When P42/nmc tetragonal HfO₂, K on 6.25% of cation sites, compensating O vacancies on 4.69% of O sites (stress-free, Hf₃₀K₂O₆₁ SQS supercell, one configuration) is calculated with LDA (remark: not checked against measurements; the tetragonal cell is distorted, and is tetragonal only on average), the calculated bandgap energy (counting any defect levels) is 4.27 eV. When Pt on Si's site in 4H-SiC (P63mc) (4H polytype, charge -1, spin 3/2, on the hexagonal site of Si, about C3v symmetry, nucleus: Si with 4 C at 1.84 to 1.90 Å, 3.09 Å from the atom with the most spin, mean of 6 alike) is calculated with r²SCAN on HSE06 geometries (remark: the isotropic part lacks core polarization), the ²⁹Si a_iso is -2.10 MHz and the anisotropic part b of the silicon-29 hyperfine interaction (where A∥ = a + 2b) is -0.26 MHz.